First-principles data

When C22H14N2 (P21/c) is calculated with HSE06+D3(BJ), the calculated min. direct gap is 2.879 eV.
When Li3PSe4 (Pmn2_1) is calculated with AM05, the calculated min. direct gap is 1.988 eV.
When Tl2Te (P-3m1) is calculated with HSE06, the calculated min. direct gap is 0.888 eV.
When WZrAg2O6 (R3) is calculated with PBEsol, the calculated min. direct gap is 2.094 eV.